First-principles data

crystal & case & theory & remark & result \\
\hline
amorphous indium zinc oxide (In:Zn = 1:1 in atomic ratio) with interstitial hydrogen & mean of the samples & DFT-r2SCAN & a learned potential made the glass; not checked against measurements; the RPA puts such levels lower in energy & conduction band minimum minus the (+1/-1) transition level from the lowest formation energy over sites in each charge state (only the hydride included for -1) -1.24 eV \\
N on O's site in amorphous InGaZnO4 of low density (5.24 g/cm³) & at an O site originally bonded to Ga at 1.91 Å, Zn at 1.95 Å, In at 2.17 Å & DFT-r2SCAN & a learned potential made the glass; not checked against measurements, and a related check on crystals missed; the RPA puts such levels lower in energy; one site in one model & (+/-) CTL below the CBM 1.28 eV \\
N on O's site in amorphous In-Ga-Zn oxide (In:Ga:Zn = 5:1:6) & at an O site originally bonded to Zn at 2.02 Å, In at 2.14 Å, Zn at 2.24 Å, In at 2.36 Å & DFT-HSE06 & a learned potential made the glass; not checked against measurements, and a related check on crystals missed; the RPA puts such levels lower in energy; one site in one model & (+/-) CTL below the CBM 0.25 eV \\
oxygen interstitial (O_i) in a-In-Ga-Zn-O with In:Ga:Zn = 2:1:2 & site relaxing to a peroxide at q = 0, with O–Ga = 1.98 Å and O–In = 2.24 Å on one O, O–Zn = 1.95 and 1.99 Å on the other & DD-PBE0 & a learned potential made the glass; not checked against measurements, and a related check on crystals missed; one site in one model & (0/2-) CTL below the CBM 1.20 eV; (0/2-) CTL above the VBM 1.87 eV \\
magnesium ad-atom on a free-standing single sheet of hexagonal BN & - & rev-vdW-DF2 & the conduction band edge is a weakly bound state; such values missed their lab check & (+/0) CTL below the CBM 4.02 eV \\
oxygen interstitial (O_i) in a-In-Ga-Zn-O with In:Ga:Zn = 2:1:3 & at a site where it rests at charge 0 as a peroxide ion, with O bonded to Zn at 1.95 Å, Zn at 1.97 Å, Zn at 2.43 Å, and O bonded to Zn at 1.95 Å, In at 2.22 Å & DFT-r2SCAN & a learned potential made the glass; not checked against measurements, and a related check on crystals missed; a single hole may be bound too weakly; one site in one model; a lower form of another sort isn't counted & (0/-) CTL below the CBM 0.35 eV; (-/2-) CTL below the CBM 1.03 eV; (0/-) CTL above the VBM 0.77 eV; (-/2-) CTL above the VBM 0.08 eV \\
N-doped amorphous In-Zn-O (one N_O, In:Zn = 2:1) & O site, d(O–In) = 2.11, 2.14, 2.16 Å and d(O–Zn) = 2.39 Å in the defect-free cell & HISS & a learned potential made the glass; not checked against measurements, and a related check on crystals missed; one site in one model & (+/-) CTL below the CBM 0.45 eV; (+/-) CTL above the VBM 2.38 eV \\
fluorine substituting for oxygen in amorphous indium gallium zinc oxide (In:Ga:Zn = 3:2:1) & original local environment of the O site: 1 Ga at 1.91 Å, 2 In at 2.17 and 2.21 Å, 1 Zn at 2.24 Å & DD-PBE0 & a learned potential made the glass; not checked against measurements; one site in one model & (+/-) CTL below the CBM -0.64 eV \\
interstitial H in amorphous In-Ga oxide (In:Ga = 1:1) & 180-atom sample no. 8 & DFT-HSE06 & a learned potential made the glass; not checked against measurements; the RPA puts such levels lower in energy & conduction band minimum minus the (+1/-1) transition level from the lowest formation energy over sites in each charge state (only the hydride included for -1) -1.11 eV; E$_c$ − E(+1/-1), lowest-energy site for each charge state -0.99 eV \\
N-doped amorphous Ga-Zn-O (one N_O, Ga:Zn = 5:1) & in place of an O atom that had three Ga nearest neighbors at 1.79, 1.88 and 1.91 Å & HISS & a learned potential made the glass; not checked against measurements, and a related check on crystals missed; a single hole may be bound too weakly; one site in one model & (+/0) CTL below the CBM 2.65 eV; (0/-) CTL below the CBM 2.18 eV; (+/0) CTL above the VBM 1.60 eV; (0/-) CTL above the VBM 2.08 eV \\
self-trapped holes (a peroxide at charge +2) in amorphous Ga-Zn oxide (Ga:Zn = 2:1) & on atoms within a few Å of an O site at the top of the valence band, originally bonded to Ga at 1.82 Å, Zn at 1.90 Å, Zn at 1.93 Å & HSE06 (relaxed in HSE06) & a learned potential made the glass; not checked against measurements, and a related check on crystals missed; one site in one model & (2+/0) CTL below the CBM 2.56 eV; (2+/+) CTL below the CBM 2.28 eV; (+/0) CTL below the CBM 2.85 eV; (2+/0) CTL above the VBM 0.78 eV; (2+/+) CTL above the VBM 1.07 eV; (+/0) CTL above the VBM 0.49 eV \\
F on O's site in amorphous In-Ga-Zn oxide (In:Ga:Zn = 1:3:6) & mean over sites & DD-PBE0 & a learned potential made the glass; not checked against measurements; some of its traps are shallow in r2SCAN, and may ionise in a larger cell & (+/-) CTL below the CBM -0.06 eV \\
self-trapped holes (a peroxide at charge +2) in amorphous In-Ga-Zn oxide (In:Ga:Zn = 1:4:1) & on atoms within a few Å of an O site at the top of the valence band, originally bonded to Ga at 1.80 Å, In at 2.07 Å, Zn at 2.09 Å & DD-PBE0 & a learned potential made the glass; not checked against measurements, and a related check on crystals missed; one site in one model; includes a lasting rearrangement of the glass & (2+/0) CTL below the CBM 2.43 eV; (2+/0) CTL above the VBM 1.71 eV \\
oxygen interstitial (O_i) in a-In-Ga-Zn-O with In:Ga:Zn = 5:1:3 & at a site where it rests at charge 0 as a peroxide ion, with O bonded to Ga at 1.92 Å, In at 2.46 Å, In at 2.61 Å, and O bonded to Zn at 2.11 Å, In at 2.15 Å & HISS & a learned potential made the glass; not checked against measurements, and a related check on crystals missed; a single hole may be bound too weakly; one site in one model & (0/-) CTL below the CBM 1.08 eV; (-/2-) CTL below the CBM 1.24 eV; (0/-) CTL above the VBM 1.88 eV; (-/2-) CTL above the VBM 1.72 eV \\
N on O's site in amorphous Ga-Zn oxide (Ga:Zn = 1:5) & at an O site originally bonded to Zn at 1.90 Å, Zn at 1.95 Å, Zn at 1.99 Å, Zn at 2.06 Å & DD-PBE0 & a learned potential made the glass; not checked against measurements, and a related check on crystals missed; one site in one model & (+/-) CTL below the CBM 1.72 eV; (+/-) CTL above the VBM 1.87 eV \\
N-doped amorphous In-Ga-O (one N_O, In:Ga = 1:2) & O site originally coordinated by two Ga at 1.81 and 1.86 Å and one In at 2.06 Å & DFT-HSE06 & a learned potential made the glass; not checked against measurements, and a related check on crystals missed; a single hole may be bound too weakly; one site in one model & (+/0) CTL below the CBM 1.21 eV; (0/-) CTL below the CBM 0.70 eV; (+/0) CTL above the VBM 1.65 eV; (0/-) CTL above the VBM 2.17 eV \\